Formula; Space group; System; Functional; Remark; Result; experimental value
PbSnS2; R-3m; -; MACE-MPA-0 (machine-learned potential); -; atomic volume 26.2 Å3/atom; -
alpha-Ga4GeO8; C2/m; +4.5% shear strain between [010] and [001]; PBEsol; -; electron band mass 0.26 mₑ; -
Hg6S2SeTe3; Cm; ε_biax = +2% in the (001) plane, all other strains zero; LDA; -; "average nearest-neighbor distance ⟨d_NN⟩ 2.649 Å; shortest bond length from Se to its first coordination sphere 2.665 Å; longest Se bond length in the first coordination shell 2.723 Å"; -
Mn3Pd; Pm-3m; -; SevenNet-l3i5 (machine-learned potential); not the ground state; bulk modulus B_0 303 GPa; -
BiSbTe3; -; isolated sheet; PBE; -; electron affinity (EA) 4.46 eV; -
HfTiN2; P-6m2; -1% biaxial strain in the (10-10) plane; PBEsol; -; "electronic density of states near the Fermi level (within about 0.2 eV) 0.638 states/eV per atom; spin polarisation in the vicinity of the Fermi level 11.39 %; largest atomic spin magnetic moment 0.368 μ_B; average in-plane stress (σ_xx + σ_yy)/2 (tensile > 0) -6.422 GPa"; -
FeCo3; Pmmm; uniaxial [010] strain of -2%; PBEsol; -; magnetic moment per atom 1.79 μ_B/atom; -
SrCaTe2; P4/mmm; -; r2SCAN; doubtful; electron band mass 0.36 mₑ; -
MgSi3; P-6m2; -; RPBE; -; theoretical E_gap 0.00 eV; -
NaYC2O6; C2; +1.6% uniaxial strain along [100], other dimensions held; PBE; -; "average nearest-neighbor distance ⟨d_NN⟩ 1.511 Å; shortest bond length from Na to its first coordination sphere 2.395 Å; longest Na bond length in the first coordination shell 2.645 Å"; -
Y2CrN2O2; P-6m2; P = 2.5 GPa; MACE-MPA-0 (machine-learned potential); -; atomic volume 13.3 Å3/atom; -
HfWTi2O8; P-4m2; +3% biaxial strain in the (110) plane, other dimensions held; PBEsol; -; largest atomic spin magnetic moment 0.499 μ_B; -
Eu2GeSe4; P2_1; -; PBE+U; -; heat of formation -1.54 eV/atom; -
ZnHgSSe; Pmm2; ε_biax = +3% in the (001) plane, all other strains zero; PBEsol; -; "energy relative to the unstrained structure 16.05 meV per atom; average in-plane stress (σ_xx + σ_yy)/2 (tensile > 0) 3.470 GPa"; -
Si3N4; Fd-3m; on the lattice of Ge3N4; PBEsol; -; "average nearest-neighbor distance ⟨d_NN⟩ 1.931 Å; avg. 1NN shell distance (Si site) 1.968 Å"; -
gaspéite (NiCO3); -; spin polarisation off; r2SCAN; -; theoretical E_gap 0.00 eV; -
Rh2CdSn; Fm-3m; -; AM05; -; "electronic density of states near the Fermi level (within about 0.2 eV) 0.605 states/eV per atom; mean Fermi velocity ⟨v_F⟩ 3.827 10⁵ m/s"; -
Mo2Te3S; -; isolated sheet, in-plane strain: +1.2%, biaxial; PBEsol; without LO-TO splitting; ω_max(Γ) 374 cm⁻¹; -
Ge2TeS; P4/mmm; -; r2SCAN; -; "elastic stiffness constant C44 27.77 GPa; ν_VRH 0.194; longitudinal sound speed in the polycrystalline material 4.658 km/s; transverse wave speed c_T in a polycrystalline solid 2.870 km/s; Debye temperature from elastic constants 329.7 K"; -
Al3PAs2; I-4m2; -; r2SCAN+rVV10; -; theoretical E_gap 1.74 eV; -
Ta2O5; Pmmn; ε_biax = +2% in the (100) plane, all other strains zero; WC; -; theoretical E_gap 2.29 eV; unstrained Ta2O5 (phase not stated): band gap 3.9 eV
palmierite-type Ba3P2O8; -; -; r2SCAN; -; theoretical E_gap 5.95 eV; -
KTlH4N2; Pm; -; PBEsol; -; directional harmonic mean hole mass ⟨1/m_h*⟩⁻¹ 0.529 mₑ; -
C2Ge5Si5; P3m1; -; PBE; -; atomic volume 18.4 Å3/atom; -